Simulation summary

Q: What does HSE06 give for monoclinic CaSeO₃ in P2₁/c?
A: The computed band gap is 5.82 eV.